First-principles data

According to LDA, the (110) surface of MgZnO2 (P4/mmm) (12.7 Å film) (remark: doubtful: it includes the strain energy of another functional's geometry) has a surface energy σ of 1.1 J/m². At the PBE+D3(BJ) level, a (110)-oriented rock-salt BaS surface (Fm3̄m, no. 225) (6.8 Å film) (remark: doubtful: it includes the strain energy of another functional's geometry) shows a surface energy σ of 0.9 J/m². According to SevenNet-l3i5 (machine-learned potential), a (112̄0)-oriented HgCdSeTe surface (P3m1, no. 156) (4.6 Å film) has a surface energy σ of 0.1 J/m². At the r²SCAN level, the (001) surface of IrCoGeSi (P21) (4.8 Å film) (remark: doubtful: it includes the strain energy of another functional's geometry) shows a surface energy σ of 1.2 J/m². According to GGA-PBE, the (001) surface of La2SO6 (C2/c) (4.0 Å film) has a surface energy σ of 0.6 J/m². At the GGA-PBEsol level, a (100)-oriented SnSi₂CGe₂ surface (Imm2, no. 44) (7.2 Å film) shows a surface energy σ of 0.8 J/m². At the GGA-PBE level, the (010) surface of WMoSi4 (P21/m) (6.8 Å film) shows a surface energy σ of 2.2 J/m². At the PET-MAD-S 1.6 (machine-learned potential) level, a (100)-oriented B27 TiSi surface (6.5 Å film) shows a surface energy σ of 2.7 J/m². According to PET-OMat-S (machine-learned potential), the (110) surface of Cs2PtH6 (Fm-3m) (6.3 Å film) has a surface energy σ of 0.1 J/m². Experiment gives Co (phase not stated) a mean surface energy of 1.95 J/m² (at melting point). At the GGA-PBE level, a (001)-oriented Co surface (Fd3̄m, no. 227) (6.0 Å film) shows a surface energy σ of 2.4 J/m². At the SevenNet-l3i5+D3(BJ) (machine-learned potential) level, a (112̄0)-oriented Sr₂NF surface (R3̄m, no. 166) (7.6 Å film) shows a surface energy σ of 1.1 J/m². At the LDA level, a (111)-oriented fluorite-type CoSi₂ surface (15.3 Å film) shows a surface energy σ of 1.8 J/m². At the MACE-MPA-0 (machine-learned potential) level, the (100) surface of IrCuAl4 (I422) (12.2 Å film) shows a surface energy σ of 1.5 J/m². According to GGA-PBEsol, a (001)-oriented triclinic RuP₄ surface (11.6 Å film) has a surface energy σ of 1.7 J/m². At the GGA-PBE level, a (112̄0)-oriented MoTaCN surface (P3m1, no. 156) (4.4 Å film) shows a surface energy σ of 2.7 J/m². At the PET-OMat-S (machine-learned potential) level, a (010)-oriented SnInAg surface (Cm, no. 8) (10.6 Å film) shows a surface energy σ of 0.4 J/m². According to PBEsol+D3(BJ), the (11-20) surface of MgCdZn2O4 (P3m1) (5.0 Å film) (remark: doubtful: it includes the strain energy of another functional's geometry) has a surface energy σ of 1.4 J/m². At the GGA-PBEsol level, a (112̄0)-oriented Ga₂In₂As₃Sb surface (R3m, no. 160) (4.2 Å film) shows a surface energy σ of 0.5 J/m². At the r²SCAN level, a (010)-oriented AlGa₃N₂P₂ surface (Cm, no. 8) (5.3 Å film) shows a surface energy σ of 1.1 J/m². At the GGA-PBE level, a (010)-oriented SnGeS₂ surface (Cm, no. 8) (5.9 Å film) shows a surface energy σ of 0.3 J/m². According to PET-MAD-S 1.6 (machine-learned potential), a (112̄0)-oriented LuYSe₂F₂ surface (R3̄m, no. 166) (8.1 Å film) has a surface energy σ of 0.8 J/m². According to MACE-MPA-0 (machine-learned potential), the (110) surface of rock-salt MgS (Fm-3m) (3.7 Å film) has a surface energy σ of 0.6 J/m². At the WC level, a (112̄0)-oriented CdMgTe₂ surface (P3m1, no. 156) (4.6 Å film) (remark: doubtful: it includes the strain energy of another functional's geometry) shows a surface energy σ of 0.3 J/m². At the RPBE level, a (100)-oriented GaIn₂P₃ surface (Imm2, no. 44) (8.1 Å film) (remark: doubtful: it includes the strain energy of another functional's geometry) shows a surface energy σ of 0.5 J/m². According to GGA-PBEsol, a (112̄0)-oriented BAlN₂ surface (P3m1, no. 156) (8.6 Å film) has a surface energy σ of 1.0 J/m². At the GGA-PBEsol level, a (100)-oriented MoW surface (Cmmm, no. 65) (7.8 Å film) shows a surface energy σ of 4.0 J/m². According to Stillinger-Weber (force field), a (112̄0)-oriented Zn₃S₂Se surface (R3m, no. 160) (7.7 Å film) has a surface energy σ of 1.1 J/m². When ZrO2 (tetragonal, P42/nmc) is measured, the mean surface energy is 0.9 J/m² (powder, nanostructure, surface enthalpy, nanocrystalline, area from XRD crystallite size, oxide melt solution calorimetry). At the MACE-MPA-0 (machine-learned potential) level, the (100) surface of ZrO2 (P42/nmc) (9.0 Å film) shows a surface energy σ of 1.3 J/m². According to GGA-PBEsol, a (110)-oriented Ga₂TaScAs₂ surface (F222, no. 22) (8.8 Å film) has a surface energy σ of 0.9 J/m². According to r²SCAN+D3(BJ)-ATM, a (100)-oriented C54 TiGe₂ surface (Fddd, no. 70) (3.7 Å film) has a surface energy σ of 1.7 J/m². According to SevenNet-l3i5 (machine-learned potential), a (112̄0)-oriented α-GeTe surface (10.4 Å film) has a surface energy σ of 0.4 J/m². According to r²SCAN, a (0001)-oriented Ni₂Fe₃ surface (R3̄m, no. 166) (4.0 Å film) (remark: doubtful: it includes the strain energy of another functional's geometry) has a surface energy σ of 2.4 J/m².